Simulation summary

| formula | system | method | remark | Bader net atomic charge of the reacting Cu at the saddle point [e] | Bader net atomic charge of the reacting Hf at the saddle point [e] |
|---|---|---|---|---|---|
| clean copper (111) surface | reaction [C5H7O2]* + Hf(OiPr)4 → OiPr* + [C5H7O2]Hf(OiPr)3* (Hf(OiPr)4 = tetraisopropoxohafnium) at a full inhibitor layer of acetylacetone (enol) (bound by Hacac → C5H7O2* + ½ H2; 2.7 per nm²), A = 1.48 nm² per cell | r2SCAN+rVV10 | an unconfirmed saddle | 0.21 | 2.70 |